Simulation summary

formula, symmetry, system, theory, remark, result
Ga3AlP2As2, Fmm2, -, DFT (r2SCAN), -, shear modulus (Hill average) 51.30 GPa; Young's modulus (Hill average) 127.1 GPa; Poisson's ratio (Hill average) 0.239; Vickers hardness (empirical estimate) 7.747 GPa; longitudinal speed of sound in a polycrystal 5.879 km/s; transverse speed of sound in a polycrystal 3.444 km/s
Ti2NAs, R3m, "(11-20) surface, 6.3 Å film", DFT-PBEsol, -, work function 4.0 eV
V3IrRh, Cmmm, -, DFT-PBEsol, -, volume 13 Å³/atom
AgCo2GaF8, Cmmm, "Cd on the Ag site (CdAg), 1/4 substitution", DFT-PBEsol, not the ground state; doubtful: the cell isn't fully relaxed, net spin moment of the cell 23 μB; largest spin moment on one atom 2.523 μB
Al6N2P3As, Cm, "O substituting for N (site 1 of 2), 1 in 6", DFT-PBEsol, "doubtful: the moment doesn't fit the electron count, so bands are partly filled on this k-mesh", net spin moment of the cell 0.862 μB; largest spin moment on one atom 0.078 μB
anti-CdI2-type Ta2C, -, "Ru on the Ta site (RuTa), 1/18 substitution", r²SCAN+SOC, -, substitution energy 1.9 eV
Sn4Ge3C, Cm, -, DFT (r2SCAN), doubtful: the cell and its end members may not have kept one structure, energy of mixing from SnGe and SnC in the C2/m structure 117.3 meV/atom
Sr4Ti2MoRuO12, I4/mmm, -, HSE12s, -, elastic Debye temperature 625.1 K